Simulation summary

Task: estimate the revPBE result for trigonal BaSi2 (P-3m1) (-1.5% biaxial strain in the (0001) plane).
Answer: lowest optical phonon frequency at Γ (imaginary shown as negative) 131.1 cm⁻¹